First-principles data

Ba2Zn3F10 (C2/m) was studied in DFT-r2SCAN, where its STH level depth equals 3.13 eV and its EST(h⁺) equals 1.377 eV. Within r2SCAN+rVV10, BaNNbO2(211) surface (No. 123) (remark: perhaps lowered by a distortion) is found to have an E_surf of 1.2 J m-2. The (021) surface of Dy-Ni-Ga compound DyNiGa2 (No. 63) (treated as non-magnetic) was studied in DFT-r2SCAN, where its work function equals 3.6 eV. Within r2SCAN+U, La2FeGaO6 (P21/c) is found to have a mean atomic volume of 12 Å³/atom. Within DFT-PBEsol, ZnAu2O4 (zinc gold oxide) (No. 141) is found to have a mean atomic volume of 14 Å³/atom. Within r2SCAN+rVV10, Ca6Zn2O (calcium zinc oxide) (No. 14) is found to have a density of 2.65 g/cm^3, a formation energy ΔEcp relative to the most competing phases of 65 meV/atom, a cohesive energy of 2.94 eV/atom and an electronic density of states at the Fermi level N(EF) of 0.85 per eV per atom. Within DFT-r2SCAN, Hf4ZrMnSb2 (hafnium zirconium manganese antimonide) (No. 140) is found to have a net spin moment of 0.2 μ_B/atom. Within r2SCAN+rVV10, Al2TeSe2 (I41md) is found to have a modulus of rigidity of 20 GPa and a modulus of elasticity in tension of 49 GPa.